{"compound": "gaseous GeCl3(hfac)⁺", "system": "doublet, cation of: trichloro(hexafluoroacetylacetonato)germane", "method": "ωB97X-D3(BJ)", "net Hirshfeld charge on the Ge atom [e]": 0.53, "least positive Hirshfeld charge at a single Cl center [e]": -0.01, "highest net charge on an individual chlorine atom from Hirshfeld population analysis [e]": 0.01, "Hirshfeld group charge of the hexafluoroacetylacetonato ligand [e]": 0.49, "Hirshfeld atomic spin population of germanium": 0.01, "Hirshfeld atomic spin population of each Cl": 0.00}